DFT results

Formula; Symmetry; Method; Remark; Result
monoclinic Br3CuNaTl; P21/m, monoclinic; r2SCAN+rVV10; -; "energy above hull 33 meV/atom; cohesive energy 3.02 eV/atom; density 5.25 g/cm³; formation energy with spin-orbit coupling -0.977 eV/atom"
monoclinic Y5Zr; Cm, monoclinic; r2SCAN; metallic, and in good metals electrons carry most of the heat; "bulk over shear modulus 1.56; longitudinal sound speed 4.27 km/s; transverse sound speed 2.51 km/s; mean sound speed 2.78 km/s; Debye temperature 262 K; minimum lattice thermal conductivity 0.52 W/(m K)"
monoclinic ClEuO3Ti; C2/m, monoclinic; r2SCAN; -; "quadrupole coupling size (Cl) 4.78 MHz; highest NQR line (Cl) 2.54 MHz"
BaSrPt; C2/m; r2SCAN+rVV10; -; "absorption of a small sphere in water (400 to 700 nm) 32 μm²/μm³; absorption of a small sphere in water (700 to 1350 nm) 10 μm²/μm³"
monoclinic BaBr6Cs2Pb; P21/c, monoclinic; r2SCAN+rVV10; -; "nearest neighbours (Pb–Br) 3.00 Å; nearest neighbours (Ba–Br) 3.16 Å; nearest neighbours (Cs–Br) 3.59 Å"
tetragonal CuNi5Ti4; P4/mmm, tetragonal; r2SCAN; -; "mean Bader charge (Ti) 1.36 e; mean Bader charge (Ni) -1.06 e; mean Bader charge (Cu) -0.15 e"
hexagonal Ni3Sc7; P63mc, hexagonal; r2SCAN; -; "resistivity times mean free path along worst axis 31.8 ×10⁻¹⁶ Ω m²; spin polarisation of current 13 %"
VFePt14; P4/mmm; r2SCAN; -; magnetic moment 0.40 μB per atom